Q: What does r2SCAN+rVV10 give for MgNi$_4$Zn in F$\bar{4}$3m, cubic?
A: The electronic density of states near the Fermi level (within about 0.4 eV) is 0.894 states/eV per atom.